Simulation summary

CoPt3 in Pm-3m by GGA-PBEsol → lowest optical phonon frequency at Γ (imaginary shown as negative) 120.3 cm-1
WRuCu2 in Amm2 by r²SCAN → electron-phonon interaction constant lambda 0.530, electron mean free path at 300 K 3.170 nm
NaTlSe2 in R-3m by N12-SX → calculated lowest direct band-gap energy E_dir 0.948 eV
ScGe2SbSe2S3 in Cm by HSE12+SOC (remark: doubtful) → harmonic mean of the directional hole effective masses 0.199 mₑ